Calculated properties

Q: What does HSE06 ΔSCF on r²SCAN geometries give for an In atom (neighbours O at 2.06, 2.08 and 2.14 Å; H at 1.71 Å; nearest metal Zn at 3.16 Å; 1.71 Å from the defect) at interstitial H (charge -1; as H on metal; nearest metals In at 1.7 Å, Zn at 2.8 Å, Ga at 3.6 Å and Ga at 3.8 Å) in InGaZnO$_4$ in a low-density amorphous state at 4.75 g/cm³ (remark: not checked against measurements; a learned potential made the glass; usually not the lowest form at this charge; without the cell's charged background, about 0.2 eV higher per unit of positive charge)?
A: The In 3d core-level binding energy shift relative to the In average in the defect-free film is -0.32 eV.